Computed values

| compound | case | theory | ⁶⁹Ga nuclear quadrupole coupling eQV_zz/h [MHz] | ∫(ρ↑ − ρ↓) dV over the atom's Voronoi cell [electrons] |
|---|---|---|---|---|
| gallium nitride | Ni substituting for Ga, charge 0, spin 3/2, about C3v symmetry, nucleus: Ga with 4 N at 1.95 Å, 5.51 Å from the atom with the most spin, mean of 3 alike | PBEsol on HSE06 geometries | 1.86 | 0.000 |